compound  space group  system  theory  remark  result
HfTiTa4Nb2C8  P-1  -  LAK  doubtful: it includes the strain energy of another functional's geometry  ΔH_f -0.78 eV per atom
Ag2Cu3Cl4Br  R3m  (11-20) surface, 7.9 Å film  LDA  -  electron affinity (EA) 4.56 eV
Ni2Ge  P63/mmc  (10-10) surface, 6.9 Å film  PBEsol  -  average DOS within approximately ±0.2 eV of the Fermi level 0.708 states/eV per atom
gallium(III) antimonide  -  antimony-site tellurium, 1-in-16 replacement  PBE+D3(BJ)  -  calculated occupied-unoccupied gap 0.000 eV
In2AlPSb2(11-20) surface  P3m1  8.7 Å thick film  PET-MAD-S 1.6 (machine-learned potential)  -  surface formation energy 0.38 J/m2
Nb4CP3  P3m1  phosphorus-site sulfur (site 3 of 6), S doping level: 5.56%  r2SCAN+D3(BJ)-ATM  -  average DOS within approximately ±0.4 eV of the Fermi level 0.447 states/eV per atom
trimagnesium diphosphide(11-20) surface  P-3m1  8.3 Å thick film  PBEsol  -  surface formation energy 0.94 J/m2
NiAs-type VP  P63/mmc  (10-10) surface, 8.0 Å film  PBEsol  -  average DOS within approximately ±0.2 eV of the Fermi level 0.907 states/eV per atom